Calculated properties

Within GGA-PBEsol, trigonal LuCuNBr (P3m1) (on the lattice of LuCuNI) (remark: doubtful) is found to have a mean distance from the Br site to its 3 nearest neighbours of 2.757 Å.

monoclinic CuInBr₄ (P2/m) was studied in PBE+D3(BJ), where its mean distance from the Br site to its 3 nearest neighbours equals 2.698 Å.

rhombohedral H₃Cu₂O₃Br (R-3m) was studied in r²SCAN (remark: doubtful), where its mean distance from the Br site to its 3 nearest neighbours equals 2.159 Å.